DFT results

[r2SCAN+SOC] BaAg₂Sn₂ intermetallic (I4/mmm, No. 139): average DOS within approximately ±0.4 eV of the Fermi level = 0.373 states/eV per atom
[AM05] Sr₂PdZnAl₆ intermetallic (R3̄, No. 148), In at the Al position, 1 in 24: average DOS within approximately ±0.4 eV of the Fermi level = 0.298 states/eV per atom